DFT results

BaRuInGa2 (No. 123) by r2SCAN -> wavelength (dip in reflectance) 500 nm, reflectance (dip in reflectance) 43 %
AuSiTe (No. 62) by r2SCAN+rVV10 -> wavelength (dip in reflectance) 420 nm, reflectance (dip in reflectance) 35 %
Sr3Pd2Sn7 (No. 65) by r2SCAN -> wavelength (dip in reflectance) 470 nm, reflectance (dip in reflectance) 49 %
ScRhSi (No. 62) by r2SCAN -> wavelength (dip in reflectance) 610 nm, reflectance (dip in reflectance) 46 %
CuCr2WO8 (No. 65) by r2SCAN+U -> wavelength (dip in reflectance) 550 nm, reflectance (dip in reflectance) 18 %
MgNi6Si6 (No. 191) by r2SCAN -> wavelength (dip in reflectance) 410 nm, reflectance (dip in reflectance) 41 %
Cu2NiSn (No. 59) by r2SCAN -> wavelength (dip in reflectance) 550 nm, reflectance (dip in reflectance) 43 %
YIrIn5 (No. 123) by r2SCAN -> wavelength (dip in reflectance) 480 nm, reflectance (dip in reflectance) 53 %
Ca2YAgAu2In3 (No. 38) by r2SCAN -> wavelength (dip in reflectance) 470 nm, reflectance (dip in reflectance) 49 %
HfPt6Sn (No. 123) by r2SCAN -> wavelength (dip in reflectance) 550 nm, reflectance (dip in reflectance) 54 %
ScPd5Ag2 (I4/mmm) by r2SCAN -> wavelength (dip in reflectance) 500 nm, reflectance (dip in reflectance) 55 %
Mg2AgGa (No. 123) by r2SCAN -> wavelength (dip in reflectance) 510 nm, reflectance (dip in reflectance) 71 %
YIrBi (No. 216) by r2SCAN+rVV10 -> wavelength (dip in reflectance) 520 nm, reflectance (dip in reflectance) 34 %
Hf3Rh2Zn3 (No. 189) by r2SCAN -> wavelength (dip in reflectance) 490 nm, reflectance (dip in reflectance) 48 %
Ti4ZnAlC2 (No. 187) by r2SCAN -> wavelength (dip in reflectance) 530 nm, reflectance (dip in reflectance) 40 %
BaMgRu2Ge2 (No. 99) by r2SCAN -> wavelength (dip in reflectance) 400 nm, reflectance (dip in reflectance) 33 %
SrCa2Al6 (No. 191) by r2SCAN -> wavelength (dip in reflectance) 460 nm, reflectance (dip in reflectance) 47 %
BaGaSn2 (No. 11) by r2SCAN -> wavelength (dip in reflectance) 740 nm, reflectance (dip in reflectance) 48 %
Pt3Ga2 (No. 194) by r2SCAN -> wavelength (dip in reflectance) 690 nm, reflectance (dip in reflectance) 51 %
rock-salt terbium monotelluride by r2SCAN+rVV10 -> wavelength (dip in reflectance) 460 nm, reflectance (dip in reflectance) 9 %
ordered Sr0.5Ca0.5PdIn2 (No. 38) by r2SCAN -> wavelength (dip in reflectance) 580 nm, reflectance (dip in reflectance) 49 %
LaPdPt (Imma) by r2SCAN -> wavelength (dip in reflectance) 540 nm, reflectance (dip in reflectance) 50 %
Sc4Ir3Zn (No. 166) by r2SCAN -> wavelength (dip in reflectance) 430 nm, reflectance (dip in reflectance) 31 %
ordered UGa1.5Al0.5 (No. 194) by r2SCAN -> wavelength (dip in reflectance) 670 nm, reflectance (dip in reflectance) 55 %
CeTcIrSi2 (I-4m2) by r2SCAN -> wavelength (dip in reflectance) 660 nm, reflectance (dip in reflectance) 46 %
SrLa2YSe4 (No. 10) by r2SCAN+rVV10 -> wavelength (dip in reflectance) 450 nm, reflectance (dip in reflectance) 6 %
MnGaCr4S8 (No. 216) by r2SCAN -> wavelength (dip in reflectance) 410 nm, reflectance (dip in reflectance) 27 %
CaZr4N5 (No. 71) by r2SCAN -> wavelength (dip in reflectance) 440 nm, reflectance (dip in reflectance) 8 %
Ca3Ni2As3 (No. 63) by r2SCAN -> wavelength (dip in reflectance) 480 nm, reflectance (dip in reflectance) 26 %
CaTiIr (No. 129) by r2SCAN -> wavelength (dip in reflectance) 550 nm, reflectance (dip in reflectance) 32 %
Sr2ScRhO6 (No. 225) by r2SCAN -> wavelength (dip in reflectance) 510 nm, reflectance (dip in reflectance) 8 %
BaYGa (No. 129) by r2SCAN -> wavelength (dip in reflectance) 400 nm, reflectance (dip in reflectance) 43 %